Within r2SCAN+rVV10, the band of the O-H stretch of hydrogen-bonded OH bonded to Si (one mode per cell) at the reacting site after the step Hf-O-H* + TiCl4 → Hf-O-TiCl3* + HCl (earlier: HfCl4 binds at O-H and loses Cl as HCl, then H2O replaces the grafted group's Cl with OH, releasing HCl (three times)) on hydroxylated (101) face of α-cristobalite SiO2 with 4.9 OH nm⁻² present as single silanols (1.6 nm² cell) (remark: the product may have lower forms) is found to have a mean length of the stretching bonds of 0.974 Å, a Cartesian force constant between the bond's two atoms (along the bond) of 43.3 eV/Å² and a hydrogen-bond length from H to O of 1.86 Å. The band of the O-H stretch of hydrogen-bonded OH bonded to two La (one mode per cell) at the reacting site before the step O-H* + HfCl4 → O-HfCl3* + HCl on hydroxylated hexagonal La2O3(0001), with 10.0 OH per nm² (1.2 nm² cell) was studied in PBEsol (remark: one of several forms of this termination), where its mean length of the stretching bonds equals 0.985 Å. Within r2SCAN+rVV10, the band of the C-C stretch of CH bonded to two C and W (mixed with the bend of CH bonded to two C and two W; bend of CH bonded to two C and W; the highest in wavenumber of 3 such; one mode per cell) at the reacting site after the step aniline → NHPh* + H* (aniline dissociates at a bond to H) on bare W(110) (1.1 nm² cell) (remark: the product may have lower forms) is found to have a mean length of the stretching bonds of 1.439 Å, a Cartesian force constant between the bond's two atoms (along the bond) of 25.1 eV/Å² and a share of the named motion in the band of 53 %. Within rev-vdW-DF2, the band of the Ru-O stretch of O bonded to Ru (one mode per cell) at the reacting site after the step RuO4 → RuO3* + O* on bare Ru(0001) (1.0 nm² cell) (remark: the product may have lower forms) is found to have a mean length of the stretching bonds of 1.683 Å. Within rev-vdW-DF2, the band of the antisymmetric Hf-O stretch of O bonded to four Hf (mixed with the symmetric Hf-O stretch of OH bonded to two Hf; Hf-O stretch of O bonded to C and Hf; one mode per cell) at the reacting site after the step O-H* + Hf(OMe)4 → O-Hf(OMe)3* + MeOH on hydroxylated m-HfO2(-111) with 2.3 terminal and 2.3 bridging OH groups per nm² (1.3 nm² cell) (remark: the product may have lower forms) is found to have a mean length of the stretching bonds of 2.156 Å. Within PBEsol, the band of the C-C stretch of CH bonded to two C and Ru (mixed with the bend of CH bonded to two C and Ru; the 4th highest in wavenumber of 4 such; one mode per cell) at the reacting site after the step Ru(EtCp)2 → C14H17Ru* + H* (Ru(EtCp)2 dissociates at a C-H bond of an ethyl's CH3) on Ir(111), with a quarter layer of O in fcc hollows (2×2) (1.0 nm² cell) (remark: the product may have lower forms) is found to have a mean length of the stretching bonds of 1.433 Å. The band of the O-H stretch of weakly hydrogen-bonded OH bonded to two Zr (2 modes per cell) at the reacting site after the step O-H* + HfCl4 → O-HfCl3* + HCl on hydroxylated m-ZrO2(001) with 7.5 bridging OH/nm² (1.1 nm² cell) was studied in r2SCAN+rVV10 (remark: the product may have lower forms), where its mean length of the stretching bonds equals 0.965 Å, its Cartesian force constant between the bond's two atoms (along the bond) equals 47.5 eV/Å² and its hydrogen-bond length from H to Cl equals 2.53 Å. Within rev-vdW-DF2, the band of the antisymmetric C-H stretch of CH2 bonded to C and Si (one mode per cell) at the reacting site after the step N-H* + Si(nPr)(OMe)3 → N-Si(nPr)(OMe)2* + MeOH on NH2/NH-terminated β-Si3N4(0001) (6.0 NH2 nm⁻², 6.0 NH nm⁻²) (1.5 nm² cell) (remark: the product may have lower forms) is found to have a mean length of the stretching bonds of 1.108 Å. Within rev-vdW-DF2, the band of the symmetric C-H stretch of CH3 bonded to N (6 modes per cell) at the reacting site after the step S-H* + Hf(NMe2)4 → S-Hf(NMe2)3* + HNMe2 on fully passivated Ge(100)-2×1 with one SH on each dimer atom along one side of the row and one H on each along the other (1.3 nm² cell) (remark: the product may have lower forms) is found to have a mean length of the stretching bonds of 1.109 Å. The band of the Si-H stretch of SiH bonded to three Mo (2 modes per cell) at the reacting site after the step Si2H6 → SiH3* + SiH3* on clean (110) surface of molybdenum (1.1 nm² cell) was studied in rev-vdW-DF2 (remark: the product may have lower forms), where its mean length of the stretching bonds equals 1.497 Å. The band of the symmetric C-H stretch of CH3 bonded to three Rh (one mode per cell) at the reacting site after the step InMe3 → InMe2* + Me* on clean (111) surface of rhodium (1.0 nm² cell) was studied in r2SCAN+rVV10 (remark: the product may have lower forms), where its mean length of the stretching bonds equals 1.118 Å and its Cartesian force constant between the bond's two atoms (along the bond) equals 24.4 eV/Å². The band of the symmetric Ti-O stretch of O bonded to three Ti (mixed with the symmetric Ti-O stretch of OH bonded to three Ti; the higher in wavenumber of 2 such; one mode per cell) on TiN(111) capped by a complete O layer occupying the sites the next N layer would take, one O in three bearing H (0.9 nm² cell) was studied in r2SCAN+rVV10 (remark: an idealized termination), where its mean length of the stretching bonds equals 1.970 Å and its Cartesian force constant between the bond's two atoms (along the bond) equals 4.7 eV/Å². The band of the symmetric Ta-C stretch of CH bonded to two C and two Ta (mixed with the skeletal bend at CH bonded to two C and two Ta; the higher in wavenumber of 2 such; one mode per cell) at the reacting site after the step RuCp2 → Ru(C5H5)* + C5H5* on clean (110) surface of tantalum (1.2 nm² cell) was studied in PBEsol (remark: the product may have lower forms), where its mean length of the stretching bonds equals 2.355 Å. Within rev-vdW-DF2, the band of the C-C stretch of CH bonded to two C and Hf (mixed with the bend of CH bonded to two C and Hf; C-C stretch of CH3 bonded to C; the 3rd highest in wavenumber of 3 such; one mode per cell) at the reacting site after the step Si-H* + Hf(MeCp)2Me(OMe) → Si-Hf(MeCp)2(OMe)* + CH4 on H-terminated Si(100)-(2×1) (one H per dimer atom) (1.2 nm² cell) (remark: the product may have lower forms) is found to have a mean length of the stretching bonds of 1.422 Å. Within r2SCAN+rVV10, the band of the Hf-O stretch of OH bonded to Hf and In (one mode per cell) at the reacting site before the step O-HfCl3* + H2O → O-HfCl2(OH)* + HCl (earlier: HfCl4 binds at O-H and loses Cl as HCl) on a-InGaZnO4 with 6.9 surface OH sites per nm² (1.2 nm² cell) (remark: one small patch, and a learned potential made the glass; other bonds also changed, which the equation doesn't show) is found to have a mean length of the stretching bonds of 2.002 Å and a Cartesian force constant between the bond's two atoms (along the bond) of 13.4 eV/Å². Within r2SCAN+rVV10, the band of the symmetric Cu-O stretch of O bonded to three Cu (one mode per cell) at the reacting site after the step MoO2Cl2 → MoOCl2* + O* on clean (111) surface of copper (0.9 nm² cell) (remark: the product may have lower forms) is found to have a mean length of the stretching bonds of 1.870 Å and a Cartesian force constant between the bond's two atoms (along the bond) of 9.3 eV/Å². The band of the symmetric Hf-Cl stretch of Cl bonded to Hf (mixed with the antisymmetric In-O stretch of OH bonded to three In; one mode per cell) at the reacting site after the step O-H* + HfCl4 → O-HfCl3* + HCl on hydroxylated bixbyite In2O3(111), with 3.4 bridging OH per nm² (1.8 nm² cell) was studied in r2SCAN+rVV10 (remark: the product may have lower forms), where its mean length of the stretching bonds equals 2.402 Å and its Cartesian force constant between the bond's two atoms (along the bond) equals 10.0 eV/Å².